## amorphous indium gallium oxide with an atomic In:Ga ratio of 1:2, O atom (bonded to 3 In and 1 Ga; to 2 In and 1 Ga without the defect; 2.83 Å from the defect) at interstitial H (charge -1; as H on metal; nearest metals In at 1.8 Å, In at 1.9 Å, Ga at 2.6 Å, Ga at 3.0 Å and Ga at 3.1 Å)
LAK on r2SCAN geometries results
remark: such values missed their lab check; a learned potential made the glass; usually not the lowest form at this charge; includes a lasting rearrangement of the glass
oxygen-17 quadrupolar coupling C_Q: 2.86 MHz

## HfO2 in Pca21, Sc on Hf's site, charge +1, spin 1, about C1 symmetry, nucleus: O with 3 Hf at 2.03 to 2.23 Å, 2.57 Å from the atom with the most spin
HSE06 results
remark: a lower, rearranged state exists; the electron may be partly the host's own
spin-up minus spin-down p occupation in the atom's PAW sphere: 0.083 electrons

## gas-phase oxidative addition of SiH2Cl2 to Mo(CH2CHCHCH2)2 to form MoH(CH2CHCHCH2)2(SiHCl2)
PBE0-D3(BJ)//ωB97X-D3(BJ) results
remark: the same calculation in ωB97M-V missed its lab check on transition metals' reaction enthalpies; the bond is only partly broken in the product
enthalpy change from reactants to products at 298 K: -191.4 kJ/mol

## Zr(NEtMe)4 adsorbed on β-Si3N4(0001) with 6.0 OH and 6.0 NH per nm², coverage 0.67 per nm², intact
r2SCAN+rVV10 results
remark: the surface is metastable, as it has a lower form; at best metastable, as a reacted form is lower in r2SCAN+rVV10
net atoms-in-molecules (Bader) charge on the adsorbate: 0.09 e
vacuum level shift ΔE_vac due to adsorption: -0.72 eV

## aqueous cleavage of the Si-O bond of Si(OH)3-OAs(OH)2 (a cluster model of arsenic-doped oxide) by HF with H3PO4, 3 further explicit waters, etchant at 1 mol/L, its parts already together, associative path
LC-ωPBE-D3(BJ)/SMD//B3LYP-D4 results
remark: this method missed its lab check
ΔG of the product complex vs. separated reactants (25 °C): -3.3 kJ/mol

## pristine Ru(0001), band of the antisymmetric C-H stretch of CH3 bonded to three Ru (2 modes per cell) at the reacting site before the step Me* → CH2* + H* (earlier: Me is adsorbed alone), 1.0 nm² cell
rev-vdW-DF2 results
d_avg of the bonds involved in the stretching mode: 1.126 Å

## amorphous indium gallium oxide with an atomic In:Ga ratio of 1:1, In atom (with a share of the trapped electrons; neighbours O at 2.07, 2.17, 2.48 and 2.62 Å; nearest metal In at 2.73 Å; 2.67 Å from the defect) at interstitial H (charge -1; as a hydroxyl; nearest metals Ga at 2.4 Å, Ga at 2.6 Å, Ga at 2.6 Å, In at 2.7 Å and In at 3.4 Å)
r2SCAN ΔSCF results
remark: not checked against measurements; a learned potential made the glass; metals trap two of the electrons, and in HSE06 such forms are almost never as stable as charge +1; without the cell's charged background, about 0.2 eV higher per unit of positive charge
indium 3d core-level binding energy minus its mean value in the film without defects: -0.27 eV

## a free-standing (-111) film of 6 cation layers cut from monoclinic (P21/c) ZrO2, with 2 H2O taken up on each face, doped with 2 Al for Zr and 1 O vacancy per 44 Å² cell, dopants in the outermost cation layer
one-shot HSE06 on r2SCAN+rVV10 orbitals and geometries results
remark: the same calculation in r2SCAN+rVV10 missed its lab check; includes a lasting rearrangement of the host
segregation energy relative to the film center (negative = favorable): -1.056 eV per Al

## hydroxylated wurtzite ZnO(0001) (5.6 bridging OH nm⁻²), reaction O-SnI3* + H2O → O-SnI2(OH)* + HI (co-reactant's ligand exchange; following O-H* + SnI4 → O-SnI3* + HI; the grafted Sn is bonded to two O of the surface; one surface proton has also moved), 1.08 nm² cell
HSE06-D3(BJ)//r2SCAN+rVV10 results
remark: r2SCAN+rVV10 missed its lab check on barriers; other bonds change too; the barrier may be largely the molecule's release from another site; the polar slab has an unscreened field; the saddle may be that of another motion
E_a (relative to the adsorbed state): 2.96 eV
transition-state energy relative to the separated reactants: 1.68 eV
barrier for the back reaction of the adsorbed products: 0.76 eV

## amorphous-phase SnO2, reaction Sn-O + HBr → Sn-Br + H-O of one molecule with one Sn-O bond, at one 2.23 Å bond picked for a low transition state, with the attacked Sn bonded to 6 O, and the leaving O to 3 Sn at angles of 99° and 147° to the bond
r2SCAN on r2SCAN+rVV10 geometries results
remark: the same calculation in r2SCAN+rVV10 missed its lab check on reaction energies; a learned potential made the glass; other bonds change too; the search is unsure in glasses with a metal; the molecule splits at another bond first; the energy may include a settling of the glass
Δ_rE relative to the infinitely separated molecule and glass, negative if exoergic: 1.04 eV

## amorphous gallium zinc oxide with an atomic Ga:Zn ratio of 1:1, Zn atom (bonded to 4 O; 3.76 Å from the defect) at an O vacancy (charge +2; the missing O was bonded to 1 Ga and 2 Zn; nearest metals Zn at 1.9 Å, Ga at 2.4 Å, Zn at 2.4 Å, Ga at 2.7 Å and Zn at 2.8 Å)
LAK on r2SCAN geometries results
remark: such values missed their lab check; a learned potential made the glass; the sign means little, as η is near 1
C_Q (e²qQ/h) of ⁶⁷Zn: -20.7 MHz

## clean 2×1-reconstructed Si(001) surface containing rebonded SB steps, reaction NH3(g) → NH2* + H* (dissociative adsorption) at the two atoms of the upper terrace's last dimer (bare Si and bare Si), 4.73 nm² cell
rev-vdW-DF2//r2SCAN+rVV10 results
remark: r2SCAN+rVV10 missed its lab check on barriers; the steps were kept buckled, though a level form with spins is lower in some methods
E_a (relative to the adsorbed state): 1.03 eV
transition-state energy relative to the separated reactants: -0.40 eV
reverse barrier: 1.58 eV